DFT results

DFT-r2SCAN gives SrMn2Ge (P4/nmm) a formation enthalpy of -0.4 eV per atom.
DFT-r2SCAN predicts that NdYSc2O6 (I-4m2) has a formation enthalpy of -3.7 eV per atom.
DFT-r2SCAN gives MgTa2Mn (I4/mmm) a formation enthalpy of 0.3 eV per atom.
DFT-r2SCAN predicts that Zr2AgB3 (P-3m1) has a formation enthalpy of -0.8 eV per atom.
DFT-HSE06 predicts that VO (Cmcm) has a formation enthalpy of -2.5 eV per atom. In experiments on VO (Fm-3m), the formation enthalpy is -100 kcal/mol (298 K).
DFT-r2SCAN gives Cu2PdGeO5 (P2_1) a formation enthalpy of -1.1 eV per atom.
DFT-r2SCAN gives Hf3WN6 (Ia-3) (NSP calculation) a formation enthalpy of -1.4 eV per atom.
DFT-r2SCAN gives TiIrBe2 (Fm-3m) a formation enthalpy of -0.6 eV per atom.